Simulation summary

SnPb6Se7 (R-3m) by HSE06 hybrid DFT → calculated smallest valence-to-conduction band gap at the same k-point 0.591 eV
AuPS2 (Cm) by CAM-B3LYP → calculated smallest valence-to-conduction band gap at the same k-point 3.624 eV
SnAs2Te4 (R-3m) by LDA (VWN) → calculated smallest valence-to-conduction band gap at the same k-point 0.241 eV
zinc-blende BeSe, -2.4% (111) biaxial strain by LAK → calculated smallest valence-to-conduction band gap at the same k-point 5.182 eV [experiment: unstrained BeSe (zincblende, F-43m): smallest direct gap = 5.5 eV (direct gap at zone centre)]
ordered Mg0.4Cd0.6S0.8Se0.2 (Imm2), +0.75% (001) biaxial strain by HSEsol → calculated smallest valence-to-conduction band gap at the same k-point 2.502 eV
Mg2CdZnSe4 (Cm) by PBEsol+D3(BJ) → calculated smallest valence-to-conduction band gap at the same k-point 1.433 eV
MgHfN2 (R-3m) by HSE12 → calculated smallest valence-to-conduction band gap at the same k-point 3.860 eV
Ga4Se3S (Cm) by DD-r²SCANH → calculated smallest valence-to-conduction band gap at the same k-point 2.429 eV